Computed values

Task: estimate the DFT (LDA) result for ZrSnTe10 in Amm2 (remark: doubtful: it includes the strain energy of another functional's geometry).
Answer: energy relative to the composition-weighted average of ZrTe$_{5}$ and SnTe$_{5}$ in their Cmcm forms 23.48 meV per atom